Compound	Symmetry	System	Method	Result	observed
PrGa$_{2}$	P6/mmm	nonmagnetic calculation	PBE	ρ 6.69 g/cc; electronic density of states at the Fermi level N(E$_{F}$) 0.45 per eV per atom	-
Li$_{2}$MgF$_{4}$	P4$_{1}$22	-	r2SCAN	ρ 2.71 g/cc; ΔE vs. competing phases 17 meV/atom; cohesive energy 4.64 eV atom⁻¹	-
Lu2YPt2	P3m1	-	r2SCAN	ρ 11.73 g/cc; ΔE vs. competing phases 32 meV/atom; cohesive energy 5.99 eV atom⁻¹; electronic density of states at the Fermi level N(E$_{F}$) 0.39 per eV per atom	-
Cs$_{10}$Cu$_{9}$Cl$_{20}$	P$\bar{1}$	-	r2SCAN	ρ 3.25 g/cc; ΔE vs. competing phases 29 meV/atom; cohesive energy 3.21 eV atom⁻¹	-
KBH$_{4}$	F$\bar{4}$3m	-	r2SCAN	ρ 1.07 g/cc; ΔE vs. competing phases 22 meV/atom; cohesive energy 3.16 eV atom⁻¹	density = 1.178 g/cm³ (cubic)
tolbachite (CuCl2)	C2/m	-	r2SCAN	ρ 3.25 g/cc; ΔE vs. competing phases -152 meV/atom; cohesive energy 2.92 eV atom⁻¹	density = 3386 kg/m³, or 3.386 g/cm³ (298 K), cohesive energy = 192.4 kcal/mol (298 K)
MgMn$_{5}$O$_{8}$	I$\bar{4}$m2	-	r2SCAN+U	ρ 4.55 g/cc; ΔE vs. competing phases -2 meV/atom	-
MnRuRhSb	F$\bar{4}$3m	-	r2SCAN	ρ 10.41 g/cc; ΔE vs. competing phases 13 meV/atom; cohesive energy 4.75 eV atom⁻¹; electronic density of states at the Fermi level N(E$_{F}$) 0.36 per eV per atom	-
Cd(OH)$_{2}$·3H$_{2}$O	C2	-	r2SCAN+rVV10	ρ 2.91 g/cc; ΔE vs. competing phases 36 meV/atom; cohesive energy 3.52 eV atom⁻¹	-
TlTaCl6	F-43m	-	PBE	ρ 3.70 g/cc; ΔE vs. competing phases 9 meV/atom; cohesive energy 3.69 eV atom⁻¹	-
CeLuNp2O6	P1	-	r2SCAN	ρ 9.89 g/cc; ΔE vs. competing phases 60 meV/atom; cohesive energy 6.93 eV atom⁻¹	-
Li$_{5}$CN$_{3}$	R32	-	r2SCAN	ρ 1.90 g/cc; ΔE vs. competing phases 149 meV/atom; cohesive energy 3.79 eV atom⁻¹	-
Li$_{2}$ZnSiSe$_{4}$	Pc	-	r2SCAN+rVV10	ρ 3.91 g/cc; ΔE vs. competing phases -18 meV/atom; cohesive energy 3.54 eV atom⁻¹	-
Re2MnNiSi2	Cmcm	no spin	r2SCAN	ρ 12.69 g/cc; cohesive energy 5.60 eV atom⁻¹; electronic density of states at the Fermi level N(E$_{F}$) 0.635 per eV per atom	-
RbLuO$_{2}$	R$\bar{3}$m	-	r2SCAN	ρ 7.47 g/cc; ΔE vs. competing phases -98 meV/atom; cohesive energy 5.64 eV atom⁻¹	density = 7.6 g/cm³
NaReO$_{3}$	R$\bar{3}$c	-	r2SCAN	ρ 7.62 g/cc; ΔE vs. competing phases 18 meV/atom; cohesive energy 5.28 eV atom⁻¹; electronic density of states at the Fermi level N(E$_{F}$) 0.28 per eV per atom	-
NaZn4As3	P4/mmm	-	r2SCAN+rVV10	ρ 5.19 g/cc; cohesive energy 2.41 eV atom⁻¹	-
GdZrSb	I4/mmm	-	r2SCAN	ρ 7.92 g/cc; cohesive energy 5.01 eV atom⁻¹; electronic density of states at the Fermi level N(E$_{F}$) 0.84 per eV per atom	-
TlMgCl3	Pm-3m	-	r2SCAN+rVV10	ρ 4.61 g/cc; ΔE vs. competing phases 13 meV/atom; cohesive energy 3.46 eV atom⁻¹	-
HfTaB$_{4}$	P6/mmm	-	PBE	ρ 11.66 g/cc; ΔE vs. competing phases -11 meV/atom; cohesive energy 7.43 eV atom⁻¹; electronic density of states at the Fermi level N(E$_{F}$) 0.22 per eV per atom	-
WC-type MoN	P-6m2	-	PBE	ρ 8.97 g/cc; ΔE vs. competing phases 99 meV/atom; cohesive energy 6.10 eV atom⁻¹; electronic density of states at the Fermi level N(E$_{F}$) 0.55 per eV per atom	MoN (hexagonal): density = 9.2 g/cm³ (298 K)
Ni$_{3}$B$_{4}$As$_{4}$	P$\bar{4}$3m	-	PBE	ρ 6.28 g/cc; ΔE vs. competing phases 688 meV/atom; cohesive energy 4.20 eV atom⁻¹; electronic density of states at the Fermi level N(E$_{F}$) 0.39 per eV per atom	-
FeClF$_{2}$	Cc	-	r2SCAN+U	ρ 3.47 g/cc	-
ZrBi	Cmcm	-	PBE	ρ 9.76 g/cc; ΔE vs. competing phases -40 meV/atom; cohesive energy 4.75 eV atom⁻¹; electronic density of states at the Fermi level N(E$_{F}$) 0.67 per eV per atom	-